Simulation summary

| compound | case | theory | largest angle subtended at Mo by two F atoms [°] |
|---|---|---|---|
| gaseous Mo(tBu)F5⁻ | doublet, anion of: (tert-butyl)pentafluoromolybdenum | ωB97X-D3(BJ) | 170 |
| gaseous Mo(tBu)F5 | name: (tert-butyl)pentafluoromolybdenum | ωB97X-D3(BJ) | 153 |
| gaseous MoF5Cl⁺ | doublet, cation of: chloropentafluoromolybdenum | ωB97X-D3(BJ) | 163 |